Calculated properties

Zn₂BeSe₂Te in P3m1, neutral tellurium vacancy (V(Te)), relative to the pure elements, supercell of 24 atoms by TM (remark: doubtful: it includes the strain energy of another functional's geometry) → defect formation energy 3.82 eV
Pd₇Pt₂(101̄0) slab in P6̄2m, 19.7 Å slab by vdW-DF-cx → work function φ 5.49 eV
TiK₂Br₄I₂(001) slab in C2/m, 6.2 Å slab by PET-OMat-S (machine-learned potential) → surface energy 0.03 J m-2
Rb3K2CuAsP in R3m by GGA-PBEsol → compression modulus 19 GPa
Cu₂HfSc₃(110) slab in P4mm, 4.5 Å slab by r²SCAN → computed VBM–CBM gap 0.00 eV
RuTaP in Pnma, neutral antisite ruthenium on the tantalum sublattice (Ru(Ta)), 24-atom supercell by r²SCAN → avg. 1NN radial relaxation around the defect (+ outward, − inward) -0.016 Å, max. displacement of host atoms 0.092 Å
2H-BaNiO3 in P63/mmc, Se substituting for Ni, 1 in 6 by GGA-PBEsol → substitution energy E_sub 0.86 eV
FeNaK₂O₃ in Cmme, nitrogen dopant on an oxygen site (N(O)) (next to 1 Fe), 1 out of 12 by r2SCAN+rVV10 → substitution energy E_sub 4.41 eV
NiTaGe(010) slab in Pnma, 3.7 Å slab by HSE → density of states within about 0.2 eV of the Fermi energy 0.339 states/eV per atom
Sn₆B₃O₉BrCl₂ in R3 by GGA-PBEsol → directional harmonic mean hole mass ⟨1/m_h*⟩⁻¹ 0.993 m0, Sn₂BO₃Br–Sn₂BO₃Cl mixing energy (P321 endmembers as reference) 1.662 meV/atom
IrV₂Ti in Ama2 by PET-OMAD-S (machine-learned potential) (remark: without LO-TO splitting) → highest Γ-point phonon frequency 353 cm-1
CsTlTeSe2 in C2/m, (010) surface, 5.4 Å film by HSE → computed minimum vertical band gap 2.080 eV
GaAl5P6 in P-4m2, Ge substituting for Al (site 3 of 3), 1 in 20 by AM05 (remark: doubtful: it includes the strain energy of another functional's geometry) → substitution energy E_sub 1.68 eV
aluminium niobate(010) slab in C2/c, 10.1 Å slab by r²SCAN → computed VBM–CBM gap 3.26 eV
ScYN₂(001) slab in I4₁/amd, 11.6 Å slab by SevenNet-0 (machine-learned potential) → surface energy 1.04 J m-2
InZnAsTe(112̄0) slab in R3m, 4.3 Å slab by r2SCAN+rVV10 → E_vac − E_CBM 3.46 eV
Ge₈Se₃STe₄, two-dimensional (2D) nanosheet by rMS-RPBEl (remark: doubtful) → E_vac − E_CBM 3.37 eV
InCu₂Pd₃ in C2/m, tin dopant on an indium site (Sn(In)), 1 out of 6 by BLYP → density of states within about 0.4 eV of the Fermi energy 0.294 states/eV per atom
cation-ordered orthorhombic zinc titanium nitride by DD-PBE0 → computed maximum gap around the Fermi energy 3.367 eV, computed electronic gap between occupied and empty levels 3.367 eV
Y3InS in Cmcm, (100) surface, 5.8 Å film by r²SCAN → surface energy 1.21 J m-2
CuRhSr₂O₆, (100)-oriented slab, ≈10 Å thick, O → C substitution at the outermost O sites by HSE → largest local spin magnetic moment μ_spin 1.090 μB
NaInSe2 in R-3m, Pb substituting for In, 1 in 7 by r²SCAN → net spin magnetic moment per cell 0.998 μB, largest local spin magnetic moment μ_spin 0.139 μB
manganese(II) fluorosulfate in P3̄ by optB88-vdW → largest local spin magnetic moment μ_spin 4.518 μB
MoHf₄C₅ in R3̄m, neutral carbon self-interstitial (Cᵢ), 30-atom supercell by r²SCAN → max. displacement of host atoms 0.517 Å